Simulation summary

Q: What does ωB97M-V//ωB97X-D3(BJ) give for the protonolysis reaction ZnH(C₂H₅)(g) + H₂(g) → ZnH₂(g) + C₂H₆(g)?
A: The reaction enthalpy at 298 K is -41.7 kJ/mol, the Gibbs energy of reaction at 100 °C and 1 bar is -41.7 kJ/mol, the Gibbs energy of reaction at 200 °C and 1 bar is -41.2 kJ/mol, the Gibbs energy of reaction at 300 °C and 1 bar is -40.3 kJ/mol and the Gibbs energy of reaction at 400 °C and 1 bar is -39.2 kJ/mol.

Task: estimate the r2SCAN-D4//ωB97X-D3(BJ) result for TiHBr₃ + SiH₄ → TiH₂Br₂ + SiH₃Br (gas-phase ligand exchange) (remark: not checked against measurements).
Answer: reaction enthalpy at 298 K 125.9 kJ/mol

Task: estimate the r2SCAN-D4//ωB97X-D3(BJ) result for the gas-phase abstraction Ru(EtCp)(dmpd) + F → Ru(cyclo[C(CH2CH2)CHCHCHCH])(dmpd) + HF (dmpd: 2,4-dimethylpentadienyl) (remark: the same calculation in ωB97M-V missed its lab check on transition metals' reaction enthalpies).
Answer: reaction enthalpy at 298 K -101.3 kJ/mol

Task: estimate the PW6B95-D3(BJ)//ωB97X-D3(BJ) result for the gas-phase oxidative addition NiCl2 + HI → NiHCl2I (remark: the same calculation in ωB97M-V missed its lab check on transition metals' reaction enthalpies; spin-contaminated; a species has a lower, rearranged form).
Answer: reaction enthalpy at 298 K 122.4 kJ/mol

Q: What does ωB97M-V//ωB97X-D3(BJ) give for the protonolysis reaction SiBr₄(g) + CH₃CH₂OH(g) → SiBr₃OCH₂CH₃(g) + HBr(g)?
A: The reaction enthalpy at 298 K is -39.2 kJ/mol, the Gibbs energy of reaction at 100 °C and 1 bar is -36.5 kJ/mol, the Gibbs energy of reaction at 200 °C and 1 bar is -35.2 kJ/mol, the Gibbs energy of reaction at 300 °C and 1 bar is -33.9 kJ/mol and the Gibbs energy of reaction at 400 °C and 1 bar is -32.5 kJ/mol.

Q: What does ωB97M-V//ωB97X-D3(BJ) give for the protonolysis reaction Mo(NH₂)₃Cl₂(g) + NH₃(g) → Mo(NH₂)₄Cl(g) + HCl(g) (remark: this method missed its lab check on transition metals' reaction enthalpies)?
A: The reaction enthalpy at 298 K is 73.7 kJ/mol, the Gibbs energy of reaction at 100 °C and 1 bar is 68.5 kJ/mol, the Gibbs energy of reaction at 200 °C and 1 bar is 66.8 kJ/mol, the Gibbs energy of reaction at 300 °C and 1 bar is 64.8 kJ/mol and the Gibbs energy of reaction at 400 °C and 1 bar is 62.5 kJ/mol.

Task: estimate the ωB97M-V//ωB97X-D3(BJ) result for the gas-phase ligand exchange Nb(CH3)3Cl2 + SiH3N(CH3)2 → Nb(N(CH3)2)(CH3)3Cl + SiH3Cl (remark: not checked against measurements).
Answer: reaction enthalpy at 298 K 18.0 kJ/mol, Gibbs energy of reaction at 100 °C and 1 bar 22.8 kJ/mol, Gibbs energy of reaction at 200 °C and 1 bar 23.8 kJ/mol, Gibbs energy of reaction at 300 °C and 1 bar 24.7 kJ/mol and Gibbs energy of reaction at 400 °C and 1 bar 25.5 kJ/mol

Q: What does PW6B95-D3(BJ)//ωB97X-D3(BJ) (ωB97X-V for some structures) give for the gas-phase oxidative addition Ru(PhEt) + H2S → RuH(PhEt)(SH) (PhEt: ethylbenzene) (remark: the same calculation in ωB97M-V missed its lab check on transition metals' reaction enthalpies)?
A: The reaction enthalpy at 298 K is -233.7 kJ/mol.

Task: estimate the ωB97M-V//ωB97X-D3(BJ) result for the gas-phase protolysis TiCp(OH)2Cl + H2O → TiCp(OH)3 + HCl (remark: this method missed its lab check on transition metals' reaction enthalpies).
Answer: reaction enthalpy at 298 K 40.3 kJ/mol, Gibbs energy of reaction at 100 °C and 1 bar 41.8 kJ/mol, Gibbs energy of reaction at 200 °C and 1 bar 42.0 kJ/mol, Gibbs energy of reaction at 300 °C and 1 bar 42.0 kJ/mol and Gibbs energy of reaction at 400 °C and 1 bar 41.9 kJ/mol

Q: What does ωB97M-V//ωB97X-D3(BJ) give for the gas-phase protolysis AlH(CH3)2 + CH3C(O)OH → Al(CH3C(O)O)(CH3)2 + H2?
A: The reaction enthalpy at 298 K is -208.2 kJ/mol, the Gibbs energy of reaction at 100 °C and 1 bar is -182.9 kJ/mol, the Gibbs energy of reaction at 200 °C and 1 bar is -176.5 kJ/mol, the Gibbs energy of reaction at 300 °C and 1 bar is -170.3 kJ/mol and the Gibbs energy of reaction at 400 °C and 1 bar is -164.4 kJ/mol.

Q: What does CCSD(T)//ωB97X-D3(BJ) give for the gas-phase protolysis InH2(CH3) + H2 → InH3 + CH4?
A: The reaction enthalpy at 298 K is -32.4 kJ/mol.

Task: estimate the PW6B95-D3(BJ)//ωB97X-D3(BJ) result for the protonolysis reaction MoO₂Cl₂(g) + PH₃(g) → MoO₂(PH₂)Cl(g) + HCl(g) (remark: the same calculation in ωB97M-V missed its lab check on transition metals' reaction enthalpies).
Answer: reaction enthalpy at 298 K 77.3 kJ/mol

Task: estimate the r2SCAN-D4//ωB97X-D3(BJ) result for the gas-phase protolysis Ru(NH2)2Cl2 + NH3 → Ru(NH2)3Cl + HCl (remark: the same calculation in ωB97M-V missed its lab check on transition metals' reaction enthalpies).
Answer: reaction enthalpy at 298 K 48.6 kJ/mol

Q: What does r2SCAN-D4//ωB97X-D3(BJ) give for the gas-phase oxidative addition Ru(acac)2(CO) + SiH2Cl2 → RuH(SiHCl2)(acac)2(CO) (acac: acetylacetonate) (remark: the same calculation in ωB97M-V missed its lab check on transition metals' reaction enthalpies; the bond is only partly broken in the product)?
A: The reaction enthalpy at 298 K is -101.6 kJ/mol.

Q: What does PBE0-D3(BJ) give for the gas-phase reaction CH2CCHCHCHCCH → CHCCHCCHCCH + H2 (remark: not checked against measurements)?
A: The reaction enthalpy at 298 K is 227.7 kJ/mol and the reaction entropy at 298 K and 1 bar is 128 J/(mol K).

Q: What does CCSD(T)//ωB97X-D3(BJ) give for the gas-phase ligand transfer SiHCl₃ + Si(CH₃)₃N(CH₃)₂ → SiHCl₂N(CH₃)₂ + SiCl(CH₃)₃ (remark: not checked against measurements)?
A: The reaction enthalpy at 298 K is -40.1 kJ/mol.

Q: What does r2SCAN-D4//ωB97X-D3(BJ) give for the gas-phase ligand exchange Ti(N(CH3)2)2Cl2 + AlH3 → TiH(N(CH3)2)2Cl + AlH2Cl (remark: not checked against measurements)?
A: The reaction enthalpy at 298 K is 34.7 kJ/mol.

Q: What does CCSD(T)//ωB97X-D3(BJ) give for GeCl₄ + Ga(CH₃)₃ → GeCl₃CH₃ + Ga(CH₃)₂Cl (gas-phase ligand exchange) (remark: not checked against measurements)?
A: The reaction enthalpy at 298 K is -100.6 kJ/mol.

Task: estimate the PW6B95-D3(BJ)//ωB97X-D3(BJ) result for the gas-phase ligand exchange Ir(Me-amd)(CO)2 + Al(CH3)3 → Ir(CH3)(CO)2 + Al(Me-amd)(CH3)2 (Me-amd: N,N'-dimethylacetamidinate) (remark: not checked against measurements).
Answer: reaction enthalpy at 298 K 25.7 kJ/mol

Q: What does ωB97M-V//ωB97X-D3(BJ) give for PtH(CH₃)(CO)₂ + BH₃ → PtH₂(CO)₂ + BH₂CH₃ (gas-phase ligand exchange) (remark: not checked against measurements)?
A: The reaction enthalpy at 298 K is -67.0 kJ/mol, the Gibbs energy of reaction at 100 °C and 1 bar is -73.6 kJ/mol, the Gibbs energy of reaction at 200 °C and 1 bar is -75.8 kJ/mol, the Gibbs energy of reaction at 300 °C and 1 bar is -78.0 kJ/mol and the Gibbs energy of reaction at 400 °C and 1 bar is -80.4 kJ/mol.

Task: estimate the PW6B95-D3(BJ)//ωB97X-D3(BJ) result for the vapor-phase protolysis NiCl₂ + HN(CH₃)₂ -> Ni(N(CH₃)₂)Cl + HCl (remark: the same calculation in ωB97M-V missed its lab check on transition metals' reaction enthalpies).
Answer: reaction enthalpy at 298 K 54.9 kJ/mol

Task: estimate the PW6B95-D3(BJ)//ωB97X-D3(BJ) result for the gas-phase ligand exchange AlH(CH3)2 + Si(CH3)3(N(CH3)2) → Al(N(CH3)2)(CH3)2 + SiH(CH3)3 (remark: not checked against measurements).
Answer: reaction enthalpy at 298 K -42.4 kJ/mol

Task: estimate the ωB97M-V//ωB97X-D3(BJ) result for RhF₆ + GeH₄ → RhHF₅ + GeH₃F (gas-phase ligand exchange) (remark: not checked against measurements; a species has a lower, rearranged form).
Answer: reaction enthalpy at 298 K -127.3 kJ/mol, Gibbs energy of reaction at 100 °C and 1 bar -148.0 kJ/mol, Gibbs energy of reaction at 200 °C and 1 bar -153.2 kJ/mol, Gibbs energy of reaction at 300 °C and 1 bar -158.4 kJ/mol and Gibbs energy of reaction at 400 °C and 1 bar -163.5 kJ/mol

Task: estimate the CCSD(T)//ωB97X-D3(BJ) result for the gas-phase ligand exchange TaH2(CH3O)3 + BH3 → TaH3(CH3O)2 + BH2OCH3 (remark: not checked against measurements).
Answer: reaction enthalpy at 298 K -10.2 kJ/mol